Computed values

Pd2Pt8Ag (C2/m, no. 12) by r²SCAN -> mean distance from Pt to its 12 nearest neighbours 2.792 Å
MnCo2NiPt4 (Fmm2, no. 42) by r²SCAN -> mean distance from Pt to its 12 nearest neighbours 2.692 Å